Computed values

BaPt2Ag3 in P6/mmm by r2SCAN → ρ 11.19 g/cm3, ΔE vs. competing phases 116 meV per atom, cohesive energy per atom 3.98 eV per atom, N(E_F) 0.28 per eV per atom
LiBa2CuF6 in Fm-3m by r2SCAN → ρ 5.62 g/cm3, ΔE vs. competing phases 142 meV per atom, cohesive energy per atom 4.78 eV per atom
Ra2P2PoS5 in P-1 by r2SCAN+rVV10 (remark: the crystal is unstable) → S release energy relative to solid S 0.15 eV per S atom
ZnAlF5 in Immm by r2SCAN → magnetization M 0.00 μB/atom